Computed values

formula & case & method & remark & added thermal resistivity at 300 K [m K/kW] \\
\hline
beta-Si₃N₄ & interstitial oxygen, charge -2, no free-carrier scattering, 1e20 defects/cm³, averaged over directions & PBEsol (partly with r2SCAN force constants) + T-matrix and Boltzmann transport & the same calculation in r2SCAN missed its lab check on dopants that give free carriers; the defect's scattering is probably a little low; this method makes the pure crystal's conductivity far too high & 4.9 \\